Simulation summary

r2SCAN meta-GGA predicts that the (100) surface of Ba2Pd3AgIn4 (space group P-4m2) (ending in BaPdAgIn2 over BaPd2In2) has a work function Φ of 3.53 eV.
r²SCAN with HSE06 band edges gives Sn(SeO₃)₂ (space group #14) an n-type pinning energy below the conduction band minimum of 0.75 eV.
r²SCAN+U predicts that the (1 1 -2) surface plane of calcium manganese fluoride CaMnF₅ (space group #15) (outermost layer F, subsurface F and F, from the bulk band edges) has a valence band maximum below the vacuum level of 7.47 eV.
r2SCAN meta-GGA predicts that the (1 0 1) surface plane of zircon-type CaCrO₄ (outermost layer O, subsurface Cr, O and 2 O) has an outward displacement of the outermost O atoms relative to the slab centre of -0.08 Å.
r2SCAN meta-GGA gives a nearest-neighbor F(O)–Vac(O) pair in tetragonal GeO₂ an E_bind (positive if bound) for F(O)[1+] + Vac(O)[2+] -> (F(O)–Vac(O))[3+] of -0.47 eV and an E_bind (positive if bound) for F(O)[1+] + Vac(O)[0] -> (F(O)–Vac(O))[1+] of 0.48 eV.
r2SCAN meta-GGA gives the neutral point defect Vac(Ni) in cobalt nickel silicide CoNiSi (space group #62) (Ni-rich conditions) an E_f (unrelaxed) of 1.63 eV and a change in total magnetic moment of 0.2 μ_B.
DD-RSH-CAM predicts that the point defect Nb(W) in rubidium tungsten oxide Rb₂WO₄ (space group #12) (remark: further charges may be stable) has a (1+/1-) charge transition level above the VBM of 3.87 eV and a (1+/1-) charge transition level below the CBM of 4.88 eV.
r²SCAN+U gives A-site-ordered perovskite BaLaCo₂O₆ (space group #123) a volume per atom of 12.0 A^3/atom.